Calculated properties

| Crystal | Symmetry | Case | Functional | Remark | Result |
|---|---|---|---|---|---|
| wurtzite CdS | - | Li at an interstitial site | HSE | a lower state may be missing; this method missed its lab check | highest stable charge 1 e; lowest stable charge 0.00 e |
| cubic O₃Y₂ | Ia3̄ | substitutional Fe on the Y site, charge-state-specific ground-state geometry | DD-r2SCAN | not checked against measurements | transition level above valence band (+1/0) 1.25 eV; pressure coefficient of the transition level's height above the valence band (+1/0) 16 meV/GPa; pressure coefficient of the transition level's depth below the conduction band (+1/0) 13 meV/GPa |
| a-InZnO (In:Zn = 1:2) | - | 84 O atoms, pristine, quenched model 4 | LAK on r2SCAN geometries | such values missed their lab check; a learned potential made the glass | mean size of the quadrupole coupling C_Q of ¹⁷O (over all) 2.50 MHz; mean size of the quadrupole coupling C_Q of ¹⁷O (over the 12 bonded to 3 metals) 3.64 MHz; mean size of the quadrupole coupling C_Q of ¹⁷O (over the 68 bonded to 4 metals) 2.29 MHz; mean size of the quadrupole coupling C_Q of ¹⁷O (over the 4 bonded to 5 metals) 2.55 MHz |
| clean (110) surface of InP | - | N atom (bonded to P and 3 In of the surface) of reacted NF3 (split into N (on In and P), 2 × F (on P) and F (on In)), adsorbate coverage of 0.68 per nm² | r2SCAN ΔSCF on r2SCAN+rVV10 geometries | not checked against measurements; other products may be lower | core-level N 1s binding-energy shift (relative to N bonded to 3 F in gaseous NF3) -12.14 eV; initial-state part of the N 1s shift (relative to N bonded to 3 F in gaseous NF3) -7.47 eV; final-state (screening) part of the N 1s shift (relative to N bonded to 3 F in gaseous NF3) -4.67 eV |
| the gas-phase dissociation Hf(OMe)4(PMe3) → Hf(OMe)4 + PMe3 | - | - | ωB97M-V//ωB97X-D3(BJ) | not checked against measurements | bond dissociation energy at 0 K 0.49 eV |
| Mo diffusion in bulk fcc Ir | - | - | RPBE | the same calculation in r2SCAN missed its lab check | energy of the substitutional Mo above the most stable state of Mo there 0.00 eV; energy of the pair of substitutional Mo and a vacancy on Ir sites above the most stable state of Mo there 1.51 eV |
| O₄SnZn₂ | P4₁22 | substitutional La on the Sn site | r²SCAN | - | Bader charge of the La atom (defect charge -1) 2.07 e |
| near-interface oxygen vacancy in a-ZrO₂/a-Al₂O₃ | - | 2.0 Å inside amorphous ZrO₂ from interface 1, site with 3 bonds to Zr, EF set at EV of amorphous ZrO₂, exchange with O₂ molecules | r²SCAN | one site in one model; not converged with the cell's size; not checked against measurements | formation energy (charge -1) 10.13 eV |
| bare Cu2O(111) | - | O atom (in C2F3O2; bonded to C, and to Cu of the surface) of reacted CF3COOH (split into C2F3O2 (on Cu) and H (on O)), coverage 0.81 per nm² | r2SCAN ΔSCF on r2SCAN+rVV10 geometries | not checked against measurements; another termination may be more stable; the surface is metastable, as it has a lower form; includes a rearrangement of the slab; other products may be lower | core-level O 1s binding-energy shift (relative to O bonded to C in gaseous CF3COOH) -2.16 eV; initial-state part of the O 1s shift (relative to O bonded to C in gaseous CF3COOH) 0.17 eV; final-state (screening) part of the O 1s shift (relative to O bonded to C in gaseous CF3COOH) -2.33 eV |
| α-cristobalite SiO2(101) with 4.9 single silanols per nm² | - | reaction Ga-O-H* + Ti(OMe)4 → Ga-O-Ti(OMe)3* + MeOH (next cycle's ligand exchange; following O-H* + GaMe3 → O-GaMe2* + CH4 and then O-GaMe2* + H2O → O-GaMe(OH)* + CH4 and then O-GaMe(OH)* + H2O → O-Ga(OH)2* + CH4; the grafted Ga is bonded to one O and one OH of the surface), 1.63 nm² cell | HSE06-D3(BJ)//r2SCAN+rVV10 | r2SCAN+rVV10 missed its lab check on barriers; other bonds change too; the reference surface relaxed to a lower form; the starting fragment isn't quite the equation's | activation barrier (from the adsorbed state) 0.51 eV; overall barrier (largest rise from any state to a later one, desorption included) 1.38 eV |
| thermal ALD of Rh on Rh(100) from Rh(MeCp)(chd), then O2 | - | doses: 10 Pa for 2 s then 100 Pa for 10 s, with 5 s purges, chd: 1,3-cyclohexadiene | a mean-field microkinetic model on rev-vdW-DF2 (worse than guessing on published processes) | this model missed its lab check; the model has no sink for the precursor's carbon, so any that stays limits growth; saturation is unsure, as dense layers rebuild the surface; no growth of Rh, with solid RhO2 favoured; that may be false, as this functional puts deposition too far uphill | net Rh growth per cycle (100 °C) 0.00 atoms/nm² |
| hydroxyl-terminated α-Al₂O₃(0001) (15.3 μ-OH/nm²) | - | band of the bend of OH bonded to two Al (mixed with the symmetric Mo-O stretch of O bonded to two Al and Mo; the 3rd highest in wavenumber of 3 such; 2 modes per cell) at the reacting site after the step O-H* + (O)2MoF4* → (O)3MoF3* + HF (earlier: MoF6 binds at O-H and loses F as HF, then the grafted group loses F as HF to another O-H), cell area 1.4 nm² | r2SCAN+rVV10 | not checked against measurements; the product may have lower forms | infrared intensity (per cell, field normal to the surface) 49 km/mol |
| β-Si₃N₄(101̄0) surface with 4.5 NH₂ groups and 4.5 NH groups per nm² | - | etch step (*N)3Si(NH2) + HF(g) → (*N)2SiF(NH2) + *NH (HF breaking the Si-N back bond), 1.32 nm² surface cell | HSE06-D3(BJ)//r2SCAN+rVV10 with a CCSD(T) cluster correction | not checked against measurements | adsorption energy before reaction (negative if bound) -0.81 eV; reaction energy (from the separated reactants to the product) -0.40 eV |
| hydroxylated m-HfO₂(1̄11) termination (per nm²: 2.3 terminal OH, 2.3 μ-OH, 2.3 H₂O) | - | N atom (in C6H18N3Sn; bonded to 2 C and Sn) of the adsorbed product of the step O-H* + Sn(NMe2)4 → O-Sn(NMe2)3* + HNMe2, adsorbate coverage of 0.76 per nm² | HSE06 ΔSCF on r2SCAN+rVV10 geometries | its lab check passed, but had no case like this; the product may have lower forms | core-level N 1s binding energy (from the vacuum level of the adsorbate-free surface, calibrated to one measured line) 402.43 eV |
| Al(CH₃O)(ads) → Al(ads) + CH₃O(ads) on Al₃Ta(110), Al termination | - | - | harmonic transition-state theory on optB88-vdW//rev-vdW-DF2 | the same calculation in rev-vdW-DF2 missed its lab check on barriers | log10 of the forward rate constant in s⁻¹ (200 °C) 10.6; log10 of the forward rate constant in s⁻¹ (300 °C) 11.0; log10 of the forward rate constant in s⁻¹ (400 °C) 11.4; log10 of the backward rate constant in s⁻¹ (300 °C, per site at unit coverages) 7.9 |
| 4H-CSi | P6₃mc | complex formed by substitutional Mg on the Si site and F at an interstitial site, 4H polytype, charge +1, spin 1, on the quasi-cubic site of Si, about Cs symmetry, nucleus: Si with 4 C at 1.85 to 1.95 Å and 1 Mg at 2.58 Å, 1.87 Å from the atom with the most spin, mean of 2 alike | DD-PBE0 on HSE06 geometries | - | net spin on the atom (in its Voronoi cell) 0.010 electrons |
| single Zr-for-Al substitution in the terminating Al plane of Al₃Ti(110) | - | - | r2SCAN+rVV10 on rescaled rev-vdW-DF2 geometries | the same calculation in rev-vdW-DF2 missed its lab check on pure metals | substitution energy (Zr taken from solid Zr, Al returned to solid Al) 1.10 eV; segregation energy (from the like site 5.4 Å deep, negative if this site is favored) -0.26 eV |
| additional nickel atom in the amorphous SnO₂ matrix | - | energetically preferred site of each cell, arithmetic mean over cells | r2SCAN+rVV10 on r2SCAN geometries | not checked against measurements; a learned potential made the glass; charge or spin leaves the guest in some cells | transition level above valence band (+3/+2) 0.60 eV |
| bixbyite In₂O₃ | Ia3̄ | Na at an interstitial site, +1 charge state, 1 × 10²⁰ defects per cm³, excluding phonon scattering by free carriers | r2SCAN + T-matrix and Boltzmann transport | this method missed its lab check on dopants that give free carriers; the defect's scattering is probably a little low | reduction of the lattice thermal conductivity at 300 K 8.4 %; added thermal resistivity at 300 K 6.8 m K/kW |
| regular near-interface Si–Si bond in SiO₂/Si₀.₅Ge₀.₅(001) (Si₀.₅Ge₀.₅ pseudomorphic to Si) | - | 1.6 Å into the Si0.5Ge0.5 from interface 1, total charge 0, reaction: Si-Si + HCl → Si-Cl + H-Si | HSE | one path at one site in one model; not checked against measurements | reaction energy (final less initial state) 0.53 eV |
| BSG (Si₃₀B₈O₇₂, B:Si = 4:15) | - | one HF molecule, static, min.-energy site, 1 cell, d(center–nearest atom) = 2.7 Å in pristine glass, min. contact d(H···O) = 1.73 Å | r2SCAN+rVV10 | the glass is a bond-switching model | Bader charge of the molecule -0.04 e; bond length in the molecule 0.950 Å; largest displacement of an atom of the glass 0.08 Å; strain energy of the glass 0.07 eV |
| TaC | Fm-3m | Br migration by the interstitial mechanism, at rest Br takes a site of C and pushes that atom out, under 1 bar of Br2, as if the solution stayed dilute and no compound formed | RPBE + harmonic transition-state theory on rescaled r2SCAN geometries and vibrations | not checked against measurements; the small cell strains the interstitial, raising its energy; the small cell strains the saddle, raising its energy; a lower path may have been missed | log10 of the permeability in atoms/(m s) (100 °C) -184.7; log10 of the permeability in atoms/(m s) (400 °C) -94.7; log10 of the permeability in atoms/(m s) (800 °C) -53.0 |
| the gas-phase protolysis TaBr4Cl + HCl → TaBr3Cl2 + HBr | - | - | PW6B95-D3(BJ)//ωB97X-D3(BJ) | the same calculation in ωB97M-V missed its lab check on transition metals' reaction enthalpies | reaction enthalpy at 298 K -1.8 kJ/mol |
| antiparallel-stacked bilayer CdBr₂ (AbC CbA) | - | atomic planes listed from the bottom, A/B/C for anions and a/b/c for cations | LDA | not checked against measurements | energy relative to AbC AcB stacking 51.30 meV per unit cell; interlayer spacing between the facing atomic planes 3.727 Å |
| monoclinic O₂Zr | - | substitutional Li on the Zr site, charge -2, spin 1/2, about C1 symmetry, nucleus: O with 3 Zr at 2.03 to 2.18 Å, 2.85 Å from the atom with the most spin | HSE | this charge is never the stable one | isotropic ¹⁷O hyperfine coupling a -5.71 MHz; axial ¹⁷O hyperfine coupling b (A∥ = a + 2b) -5.51 MHz; quadrupole coupling eQVzz/h of ¹⁷O -0.93 MHz; field-gradient asymmetry η 0.46; net spin on the atom (in its Voronoi cell) 0.030 electrons; net s spin on the atom (in its PAW sphere) 0.001 electrons |
| one adsorbed Na atom on an Hf(0001) substrate | - | - | GGA-PBEsol | - | distance to the nearest Hf atom (at its lowest site) 3.41 Å; height above the clean surface's outermost atom (at its lowest site) 2.86 Å; magnitude of its Hirshfeld spin moment (at its lowest site) 0.00 μB |
| HfZrO4 | Pc | N on O's site next to Sr on Hf's site, polar orthorhombic phase, Hf and Zr in alternate (001) planes, charge +1, on the O site with 2 Hf at 2.04 to 2.13 Å and 1 Zr at 2.17 Å, atom: N with 2 O at 1.46 to 1.47 Å, 1 Zr at 2.20 Å, 1 Sr at 2.41 Å and 1 Hf at 2.54 Å, part of the defect | PBEsol ΔSCF on r2SCAN geometries | such values missed their lab check | core-level N 1s binding-energy shift (relative to N on O's site at charge -1) 5.46 eV |
| cubic Sc2O3 | Ia-3 | Br on O's site | DD-RSH-CAM | a further charge may be stable; the carriers may be the host's own; a charge may not be stable; this method missed its lab check | highest stable charge 5 e |
| second transition state in the aqueous cleavage of the Si-N bond of Si(NHSiH₃)₂(NH₂)-NH₂ (a silicon nitride cluster model) by H₃PO₄ with H₃O⁺ | - | 3 further explicit waters, etchant at 1 mol/L, its parts already together, associative path; at this point: Si-N breaks | B3LYP-D4/C-PCM | - | Si-N distance (bond to the leaving group) 2.901 Å; magnitude of the imaginary frequency 69 cm-1 |
| clean Si(001)-(2×1) surface with one As substituted just below the reaction site | - | reaction SiH2Cl2(g) → SiHCl2* + H* (dissociative adsorption) at the two atoms of one dimer (bare Si and bare Si), 2.36 nm² surface cell | r2SCAN+rVV10 | this method missed its lab check on barriers | activation barrier (from the adsorbed state) 0.34 eV; overall barrier (largest rise from any state to a later one) 0.34 eV |
| a-InGaO (In:Ga = 2:1) | - | O atom (bonded to 3 In and 1 Ga at 1.98 to 2.14 Å), pristine, quenched model 8 | r2SCAN with semicore states | such values missed their lab check; a learned potential made the glass | quadrupole coupling C_Q of ¹⁷O 1.77 MHz |
| Ta adatom on monolayer WSe₂, biaxial tensile strain ε = 1.5%, single-adatom limit | - | - | r2SCAN+rVV10 | - | distance to the nearest Se atom (at the easiest hop's saddle) 2.55 Å; height above the clean surface's outermost atom (at the easiest hop's saddle) 1.85 Å; Bader charge (at the easiest hop's saddle) 0.61 e; magnitude of its Hirshfeld spin moment (at the easiest hop's saddle) 3.49 μB |